1. (2×2)-O/Ru(0001) (0.25 ML, hcp hollow), surface Ru atom (bonded to H and 9 Ru, and to Si of the adsorbate; 1.2 Å below the adsorbate-free surface's top heavy atom) beside intact adsorbed SiH3(NEt2), adsorbed at an areal density of 0.99/nm²: r2SCAN on r2SCAN+rVV10 geometries (remark: at best metastable, as a reacted form is lower) Bader effective charge of ruthenium in the ground state -0.02 e, QTAIM charge of Ru in the presence of the core hole, including the hole's charge -0.31 e
2. cubic iridium (Ir) (Fm-3m), cleavage along a (111) plane doped with Ru at Ir sites, 3.91 Ru atoms/nm² (1 per 4 primitive surface cells), charge-neutral supercell, cleaved between atomic layers 2.22 Å apart, Ru on the relaxed cleavage surface: r2SCAN (remark: may be of another magnetic state) QTAIM atomic charge q(Ru) 0.30 e, shortest Ru-Ir interatomic distance 2.647 Å, vertical position of Ru with respect to the outermost host atom (positive outward) -0.01 Å
3. Si0.5Ge0.5(100)-(2×1) slab whose dimer atoms each carry one Cl, Ru atom (in O3Ru; bonded to 3 O, and to Ge of the surface) of reacted RuO4 (split into O2Ru (on Ge and Si), O (on Ge and Si) and O (on Si)), adsorbed at an areal density of 0.82/nm²: r2SCAN on r2SCAN+rVV10 geometries (remark: one random arrangement of the alloy; other products may be lower) Bader effective charge of ruthenium in the ground state 1.08 e
4. ZrSi2 (Cmcm), Ru migration by the interstitial mechanism, axes c < a < b: r2SCAN QTAIM (Bader) net atomic charge of Ru at the saddle point -1.25 e, local magnetic moment on Ru in the transition state 0 μB, relaxation volume at the saddle point 16.2 Å³, nearest ruthenium-silicon distance at the transition state 2.28 Å, nearest ruthenium-zirconium distance at the transition state 2.80 Å
5. an extra Ru atom in amorphous GeSe, charge 0, mean over cells' lowest sites: r2SCAN (remark: a learned potential made the glass) Bader effective charge of Ru, positive for electron loss -0.06 e, total magnetisation 0.0 μB
6. Os (P63/mmc), Ru on Os's site at the I2 stacking fault on (0001): r2SCAN ruthenium Bader net charge at the nearest site to the fault plane 0.10 e, distance between ruthenium and its closest atom, for Ru on the site nearest the fault plane 2.671 Å, Bader charge on Ru in the bulk-like region far from the fault 0.11 e, shortest bond length of Ru in the bulk-like region away from the fault 2.673 Å, relaxation volume at a bulk-like site far from the fault plane -0.5 Å³
7. pristine W(110), Ru atom (bonded to 4 C, and to 4 W of the surface) of intact adsorbed (benzene)(1,3-cyclohexadiene)ruthenium, adsorbed at an areal density of 0.88/nm²: r2SCAN on r2SCAN+rVV10 geometries (remark: partly dissociated, with a bond stretched by over 18%) Bader effective charge of ruthenium in the ground state -0.10 e, QTAIM charge of Ru in the presence of the core hole, including the hole's charge -0.36 e, extra electrons in the adsorbate's Bader volumes with the core hole relative to the ground state (overestimate of charge transfer) 1.05